{"formula": "AgSb3S6", "sg": "P2_1/m", "xc": "r2SCAN meta-GGA", "closest Sb–S contact distance [Å]": 2.46, "closest Ag–S contact distance [Å]": 2.49}
{"formula": "Y2MgRh2", "sg": "C2/c", "xc": "r2SCAN meta-GGA", "Y 4d partial density of states at the Fermi level per eV per Y atom": 0.58, "Rh 4d partial density of states at the Fermi level per eV per Rh atom": 0.31}